With PBEsol ΔSCF on r²SCAN+rVV10 geometries, we obtain for a surface Ta atom (bonded to 5 N, and to Cl of the adsorbate; 0.6 Å below the adsorbate-free surface's top heavy atom; one of 2 alike) beside intact adsorbed AlCl3 on structurally distorted (100)-oriented cubic TaN with a bare surface (coverage 0.65 per nm²) (remark: its lab check passed, but had no case like this; the thin slab distorts; the surface is metastable, as it has a lower form; the slab is probably too thin, so it may be 0.4 eV off) a ΔBE(Ta 4f7/2) vs. the substrate peak of -0.13 eV.